Calculated properties

Task: estimate the r²SCAN+rVV10 result for Ruddlesden-Popper-type Sr2TiO4 with zirconium substituting for 1 of the titanium atoms in 4 formula units (unstressed P4/m structure) (remark: not checked against measurements).
Answer: largest displacement of O from its ideal site 0.30 Å

Task: estimate the r²SCAN+rVV10 result for a (110)-stacked superlattice of perovskite-structured SrTiO3 and BaTiO3 (1/1 cation-layer stacking, stress-free, Pm symmetry) (remark: not checked against measurements).
Answer: largest displacement of O from its ideal site 0.04 Å

Q: What does r²SCAN+rVV10 give for Sn-doped BaTiO3 perovskite (4 Sn replacing Ti per 8 f.u.) (one quasi-random cell, stress-free, space group Cc) (remark: not checked against measurements)?
A: The largest displacement of O from its ideal site is 0.08 Å.

Task: estimate the r²SCAN+rVV10 result for Sn-doped SrTiO3 perovskite (6 Sn replacing Ti per 8 f.u.) (single SQS, zero stress, space group P21) (remark: not checked against measurements).
Answer: largest displacement of O from its ideal site 0.48 Å

Task: estimate the r²SCAN+rVV10 result for Ba-doped SrTiO3 perovskite (1 Ba replacing Sr per 4 f.u.) (epitaxial (110) film, misfit strain +2%, Pm symmetry) (remark: not checked against measurements; for one orientation of the dopants).
Answer: largest displacement of O from its ideal site 0.06 Å

Task: estimate the r²SCAN+rVV10 result for a (111) superlattice of perovskite SrTiO3 and SrZrO3 (2 and 2 cation planes in turn, stress-free, space group Pc) (remark: not checked against measurements).
Answer: largest displacement of O from its ideal site 0.46 Å

Task: estimate the r²SCAN+rVV10 result for perovskite SrTiO3 with 4 Ca for Sr in 8 formula units (one quasi-random cell, (111) film at 0% biaxial strain, space group P1) (remark: not checked against measurements).
Answer: largest displacement of O from its ideal site 0.39 Å

Q: What does r²SCAN+rVV10 give for anatase TiO2 with 2 Sc for Ti and 1 W for Ti in 8 formula units (lowest arrangement found, stress-free, space group Cm) (remark: not checked against measurements)?
A: The largest displacement of O from its ideal site is 0.15 Å.

Task: estimate the r²SCAN+rVV10 result for an anatase cell of 8 TiO2 units with 2 Ga and 1 Mo occupying Ti positions (lowest-energy arrangement identified, zero stress, space group Cm (No. 8)) (remark: not checked against measurements).
Answer: largest displacement of O from its ideal site 0.07 Å

Q: What does r²SCAN+rVV10 give for an anatase cell of 8 TiO2 units with 1 Gd and 1 Ta occupying Ti positions (most stable configuration found, fully relaxed cell, P1 symmetry) (remark: not checked against measurements)?
A: The largest displacement of O from its ideal site is 0.61 Å.

Task: estimate the r²SCAN+rVV10 result for (Al, F) co-substituted perovskite SrTiO3 (1 Al on Ti sites and 1 F on O sites per 4 formula units) (most stable configuration found, fully relaxed cell, P4 symmetry) (remark: not checked against measurements).
Answer: largest displacement of O from its ideal site 0.16 Å and largest displacement of F from its ideal site 0.06 Å

Task: estimate the r²SCAN+rVV10 result for Zr-doped SrTiO3 perovskite (1 Zr replacing Ti per 4 f.u.) (coherent (111) epilayer on SrRuO3 substrate, SG P1) (remark: not checked against measurements; for one orientation of the dopants).
Answer: largest displacement of O from its ideal site 0.40 Å

Q: What does r²SCAN+rVV10 give for rutile-type TiO2 with 1 Ga and 1 Sb substituted on the Ti sublattice per 8-formula-unit cell (most stable arrangement identified, unstressed, Imm2 (No. 44)) (remark: not checked against measurements)?
A: The largest displacement of O from its ideal site is 0.03 Å.

Task: estimate the r²SCAN+rVV10 result for Sn-doped BaTiO3 perovskite (3 Sn replacing Ti per 8 f.u.) (single SQS, zero stress, space group Cm) (remark: not checked against measurements).
Answer: largest displacement of O from its ideal site 0.08 Å

Q: What does r²SCAN+rVV10 give for perovskite SrTiO3 with 3 Hf for Ti in 8 formula units (one quasi-random cell, stress-free, space group P1) (remark: not checked against measurements)?
A: The largest displacement of O from its ideal site is 0.48 Å.